Computed values

* PdSe2 (palladium selenide) (space group Pa-3), point defect S(Se), substitution level 1/16: rVV10 near-Fermi-level density of states (DOS, window half-width ≈ 0.4 eV) 0.573 states/eV per atom